First-principles data

RPBE run on Ni segregated at the Σ3 (112)[1-10] symmetric tilt grain boundary in fcc Rh, one solute atom per 0.71 nm² (remark: the same calculation in r2SCAN missed its lab check) finished: E_seg,min (from a bulk Rh substitutional site, negative if bound) = -0.14 eV
RPBE run on interfacial Ta in the Rh(111)/N-TiN(111) coincidence interface (N-terminated TiN), one solute atom per 1.00 nm², matched at 16:13 surface cells, rotated by 13.9°, TiN strained by -0.4% and -0.4% (remark: not checked against measurements; an idealized interface, with no sites tried inside the TiN) finished: E_seg,min (from a bulk Rh substitutional site, negative if bound) = -0.93 eV
r2SCAN run on Ni at the coherent interface of Rh(111) with Ru(0001), substituting for Rh 3.3 Å from the interface plane, one solute atom per 0.75 nm², matched at 1:1 surface cells, rotated by 0°, Ru strained by -0.6% and -0.6% (remark: not checked against measurements; an idealized interface, with no sites tried inside the Ru) finished: segregation energy ΔE_seg from a bulk Rh substitutional site (negative if bound) = -0.01 eV